First-principles data

tetragonal CoSn₂ intermetallic (No. 140), -3% [110] uniaxial strain
functional: DFT-r2SCAN
mean transverse strain ε_trans: 0.814 %

trigonal hafnium platinum sulfide Hf₂PtS₆ (No. 164), +1% [112̄0] uniaxial strain
functional: HSE06+D3
mean transverse strain ε_trans: -0.211 %

trigonal Mo₃S₃Se₂Te (No. 156), +1.6% [11̄00] uniaxial strain
functional: r2SCAN+D3(BJ)
mean transverse strain ε_trans: -0.399 %

tetragonal ZnCN₂ (No. 122), -0.5% [110] uniaxial strain
functional: DFT-r2SCAN
mean transverse strain ε_trans: 0.100 %

HfSn3S3Se5 (P3m1), +1% uniaxial strain along [11-20]
functional: r2SCAN+D3(BJ)
mean transverse strain ε_trans: -0.258 %

rhombohedral BeZn₄S₄Te (No. 160), -3.6% [112̄0] uniaxial strain
functional: DFT-HSE06
mean transverse strain ε_trans: 0.999 %

tetragonal tin lead silicide Sn₂PbSi₅ (No. 111), -2.25% [001] uniaxial strain
functional: DFT-r2SCAN
mean transverse strain ε_trans: 0.703 %

BaLa2SnO6 (R3), +3% uniaxial strain along [0001]
functional: DFT-r2SCAN
mean transverse strain ε_trans: -0.682 %

hexagonal cesium yttrium thallium selenide CsY₂TlSe₄ (No. 187), +1% [0001] uniaxial strain
functional: DFT-r2SCAN
mean transverse strain ε_trans: -0.242 %

ferroelectric LiNbO₃ (No. 161), -1.2% [0001] uniaxial strain
functional: DFT-r2SCAN
mean transverse strain ε_trans: 0.324 %

rutile SnO2 (P42/mnm), +2.4% uniaxial strain along [001]
functional: DFT-r2SCAN
mean transverse strain ε_trans: -0.824 %

1T-SiTe₂ (No. 164), -2% [112̄0] uniaxial strain
functional: r2SCAN+D3(BJ)
mean transverse strain ε_trans: 0.704 %

trigonal calcium yttrium sulfide Ca₂YS₃ (No. 164), -1.5% [0001] uniaxial strain
functional: DFT-r2SCAN
mean transverse strain ε_trans: 0.415 %

tetragonal B₂NAs (No. 115), -1.6% [001] uniaxial strain
functional: DFT-HSE06
mean transverse strain ε_trans: 0.352 %

trigonal BaSi2 (P-3m1), -2.4% uniaxial strain along [11-20]
functional: DFT-r2SCAN
mean transverse strain ε_trans: 0.652 %

wurtzite MgSe (No. 186), -0.75% [112̄0] uniaxial strain
functional: DFT-r2SCAN
mean transverse strain ε_trans: 0.257 %

hexagonal close-packed Al, +0.8% [0001] uniaxial strain
functional: DFT-r2SCAN
mean transverse strain ε_trans: -0.076 %

HgGa4Sb4Te (R3m), -2% uniaxial strain along [11-20]
functional: DFT-r2SCAN
mean transverse strain ε_trans: 0.471 %

Mg4ZnSe5 (R3m), +3% uniaxial strain along [1-100]
functional: DFT-HSE06
mean transverse strain ε_trans: -0.944 %

rhombohedral Bi₂Se₃, -3% [0001] uniaxial strain
functional: r2SCAN+D3(BJ)
mean transverse strain ε_trans: 0.625 %

tetragonal RhCu₂Ga intermetallic (No. 123), +1% [110] uniaxial strain
functional: DFT-r2SCAN
mean transverse strain ε_trans: -0.286 %

Au2BrI (P-421m), +0.5% uniaxial strain along [110]
functional: r2SCAN+D3(BJ)
mean transverse strain ε_trans: -0.173 %

tetragonal TiAuIn₂ intermetallic (No. 123), -1.2% [001] uniaxial strain
functional: DFT-r2SCAN
mean transverse strain ε_trans: 0.427 %

Ba2ScO3F (P4/nmm), -2.4% uniaxial strain along [001]
functional: DFT-HSE06
mean transverse strain ε_trans: 0.663 %

tetragonal gallium telluride Ga₂Te₅ (No. 87), +2.4% [001] uniaxial strain
functional: DFT-r2SCAN
mean transverse strain ε_trans: -0.492 %

tetragonal ordered Mg₀.₆Zn₀.₄Te (No. 119), +2.25% [001] uniaxial strain
functional: DFT-r2SCAN
mean transverse strain ε_trans: -0.842 %

Ga3AlBP5 (R3m), -2.25% uniaxial strain along [11-20]
functional: DFT-HSE06
mean transverse strain ε_trans: 0.499 %

Ba3CaSe4 (P4/mmm), -3% uniaxial strain along [110]
functional: DFT-r2SCAN
mean transverse strain ε_trans: 0.437 %

tetragonal ordered ZnS₀.₂₅Se₀.₇₅ (No. 121), +1% [001] uniaxial strain
functional: DFT-r2SCAN
mean transverse strain ε_trans: -0.367 %

3R-WS2 (R3m), +1.2% uniaxial strain along [11-20]
functional: rev-vdW-DF2
mean transverse strain ε_trans: -0.270 %

trigonal GaBP₂ (No. 156), +1% [11̄00] uniaxial strain
functional: DFT-r2SCAN
mean transverse strain ε_trans: -0.148 %

SrCO3 (R3m), +0.75% uniaxial strain along [0001]
functional: DFT-HSE06
mean transverse strain ε_trans: -0.105 %